DFT results

[r²SCAN] orthorhombic BiFeO3, (1 0 0) surface plane, thickness t = 11.1 Å (remark: not the ground state): total magnetic moment per atom = 1.00 μ_B/atom
[vdW-DF-cx] MoVPt2Se8 (P2), sheet, 2 layers: total magnetic moment per atom = 0.08 μ_B/atom